Calculated properties

According to TASK, an O dangling bond with a single Si back-bond near the SiO$_{2}$/Si(111) interface (in the amorphous SiO$_{2}$, 4.2 Å away from interface 1) (remark: one site in one model; one charge is only metastable; the defect moves or rebonds away from this site; a nearby site is lower; a lower state of another sort isn't counted; its rebonding leaves an atom further out short of a bond; the same calculation in HSE06 missed its lab check) has a 0/-1 CTL with respect to the VBM of Si of 1.99 eV.